First-principles data

Pca2₁ Hf0.75Zr0.25O2 with 6.25% Sc on cation sites, compensated by vacancies on 1.56% of O sites, cell relaxed to zero stress, single Hf23Zr7Sc2O63 SQS, all units switched together through Pbcm, oxygen penetrating the cation planes by LDA (remark: the same calculation in r2SCAN+rVV10 missed its lab check; real films switch at far lower fields) => forward intrinsic coercive field (maximum-slope estimate from the switching path) 18.7 MV/cm, backward intrinsic coercive field (maximum-slope estimate from the switching path) 18.3 MV/cm
bare (010) face of beta-Ga2O3, surface Ga atom (bonded to 5 O, and to O of the adsorbate; 1.6 Å below the adsorbate-free surface's top heavy atom) beside intact adsorbed HCOOH, 0.73 nm⁻² coverage by HSE06 ΔSCF on r²SCAN+rVV10 geometries (remark: its lab check passed, but had no case like this; the surface is metastable, as it has a lower form; at best metastable, as a reacted form is lower; a bond of the surface opens) => ΔE_B(Ga 2p3/2) relative to the substrate line 0.07 eV
wurtzite ZnO(0001) capacitor with Mo-terminated MoN(0001) electrodes under short-circuit boundary conditions, 8 cation planes thick, NiAs-type MoN strained to fit the film, single domain by PBEsol on r²SCAN+rVV10 geometries (remark: not checked against measurements; an interface reacted; a band edge is near the Fermi level in r2SCAN+rVV10, so carriers may spill into the film) => E_⊥ in the film (normal to the film plane, negative if opposing P) -1.4 MV/cm
clean Mo(110) surface, band of the antisymmetric deformation of CH3 bonded to N (the higher in wavenumber of 2 such; 2 modes per cell) at the reacting site before the step NMe2* → MeN=CH2* + H* (earlier: NMe2 is adsorbed alone), supercell cross-section 1.1 nm² by PBEsol (remark: such values missed their lab check in r2SCAN+rVV10) => harmonic freq. (intensity-weighted avg.) 1409 cm-1
amorphous GeSe network, one H2 molecule by transition-state theory on PBE0-D3(BJ) on r²SCAN+rVV10 geometries (remark: not checked against measurements; a learned potential made the glass; uncertain by an order of magnitude or more; a real film may be far more permeable; in some cells the top is approximate, as no saddle converged, or a lower path may be missing) => dilute-gas permeability at 25 °C (log10 of the value in mol/(m s Pa), median of 5 cells) -25.0, dilute-gas permeability at 200 °C (log10 of the value in mol/(m s Pa), median of 5 cells) -20.4, dilute-gas permeability at 400 °C (log10 of the value in mol/(m s Pa), median of 5 cells) -18.0
monoclinic hafnium oxide, Mg_i center, q = +2, defect density 1×10²⁰ cm⁻³, without phonon-carrier scattering, orientational average by HSE06 (partly with r²SCAN force constants) + T-matrix and Boltzmann transport (remark: the same calculation in r2SCAN missed its lab check on dopants that give free carriers; the defect's scattering is probably a little low; the host's anharmonic force constants fit less well than usual) => 200 K lattice thermal conductivity 15.8 W/m-K, 400 K lattice thermal conductivity 8.26 W/m-K, 600 K lattice thermal conductivity 5.79 W/m-K
monoclinic HfO2(010) between Mo(110) electrodes with 5.6 more O per nm², Mo atom (bonded to 1 O at 2.03 Å, 8 Mo at 2.51 to 3.23 Å and 1 Y at 3.56 Å; bonded to the added Y; in the electrode's outer plane) at Y on Hf's site (3.0 Å into the monoclinic HfO2(010) from the electrode's outer plane) in a stack by r2SCAN (remark: one small model of the interface; atoms move off their sites) => Bader partial charge q of molybdenum (ground state) 0.23 e
Al(N(CH3)2)2 on Al-terminated NiAl(100) by rev-vdW-DF2 (remark: this method missed its lab check) => formation energy relative to Al(s), CH4(g), NH3(g) and H2(g) 0.81 eV
Q³ α-cristobalite SiO2(101) surface (4.9 SiOH nm⁻²), band of the bend of OH bonded to Hf (mixed with the Hf-O stretch of OH bonded to Hf; torsion of OH bonded to Si; the lower in wavenumber of 2 such; one mode per cell) at the reacting site before the step O-HfCl(OH)2* + H2O → O-Hf(OH)3* + HCl (earlier: HfCl4 binds at O-H and loses Cl as HCl, then H2O replaces the grafted group's Cl with OH, releasing HCl (twice)), supercell cross-section 1.6 nm² by rev-vdW-DF2 (remark: such values missed their lab check in r2SCAN+rVV10) => harmonic frequency ω 503 cm-1
amorphous indium gallium oxide with an atomic In:Ga ratio of 1:1, In atom (bonded to 6 O; 3.70 Å from the defect) at an O vacancy with one H 2.6 Å away (charge -1; as H on metal; the missing O was bonded to 2 In and 1 Ga; the metals nearest to the vacant site are Ga at 1.6 Å, In at 1.9 Å, In at 2.0 Å, Ga at 3.6 Å and In at 3.7 Å) by LAK on r²SCAN geometries (remark: such values missed their lab check, which had only other elements; a learned potential made the glass; metals trap two of the electrons, and in HSE06 such forms are almost never as stable as charge +1; the sign means little, as η is near 1) => C_Q(¹¹⁵In) -154 MHz
calcium fluoride (Fm-3m), C_F center by DD-RSH-CAM (remark: an unsure finite-size correction; the host's gap may be too wide) => E(5+/3+) - E_VBM 5.75 eV, E_CBM - E(5+/3+) 7.59 eV
gaseous TaMeCl4, name: tetrachloro(methyl)tantalum by CCSD(T)//ωB97X-D3(BJ) (remark: not checked against measurements) => VIE 10.89 eV, adiabatic ionization energy (AIE) 9.10 eV, vertical electron affinity 1.91 eV, EA (adiabatic) 2.21 eV, first VDE of the corresponding monoanion 2.45 eV
zinc-blende ZnS (F-43m), Ag on Zn's site next to a vacancy of Zn, in its lowest form at each charge by DD-r²SCAN (remark: not checked against measurements) => E(-/2-) - E_VBM 1.59 eV, dε(-1/-2)/dP, referenced to the VBM -16 meV/GPa, ∂(E_CBM − ε(-1/-2))/∂P 78 meV/GPa
beta-silicon carbide, Al_Si-B_Si pair, energetically preferred configuration in each charge state by HSE06 (remark: not checked against measurements) => lowest principal value of the force dipole tensor at defect charge q = 0 (positive when it dilates the crystal) -6.3 eV, intermediate eigenvalue of the elastic dipole tensor in charge state 0 (positive for lattice expansion) -0.3 eV, maximum eigenvalue of the elastic dipole tensor P_ij for q = 0 (positive = expansive) 1.1 eV
the reaction Ru(MeCp)2* → Ru(cyclo[C(CH2)CHCHCHCH])(MeCp)* + H* on Ru(0001) by harmonic transition-state theory on r²SCAN+rVV10//rev-vdW-DF2 (remark: the same calculation in rev-vdW-DF2 missed its lab check on barriers; an adsorbate's ring lies on the surface, and has nearly left its metal) => log10 of the reverse reaction rate per site in s⁻¹ at unit coverages and 300 °C -8.5
Si(100)-(2×1), with one Cl on each dimer atom, surface Si atom (bonded to 3 Si, and to C of the adsorbate; 1.9 Å below the adsorbate-free surface's top heavy atom) beside reacted AlMeCl2 (split into AlCl3 (with Cl from the slab, with no bond to the surface) and CH3 (on Si)), coverage 0.85 per nm² by r²SCAN+rVV10 (remark: other products may be lower) => shortest Si-Si bond distance 2.36 angstrom, max. Si-Si bond distance 2.41 angstrom, r(Si_surf–C_ads) 1.90 angstrom